Calculated properties

Q: What does LAK on r²SCAN geometries give for an O atom (bonded to 3 In and 1 Ga; 2.77 Å from the defect) at an O vacancy holding one H (charge -1; as H on metal; the missing O was bonded to 1 In and 2 Ga; nearest metals Ga at 1.8 Å, Ga at 2.0 Å, In at 2.4 Å, Ga at 2.8 Å and In at 3.1 Å) in indium gallium oxide (amorphous, 2 In per 1 Ga) (remark: such values missed their lab check; a learned potential made the glass; it may ionize in a larger cell; metals trap two of the electrons, and in HSE06 such forms are almost never as stable as charge +1)?
A: The ¹⁷O quadrupolar coupling constant C_Q is 2.54 MHz.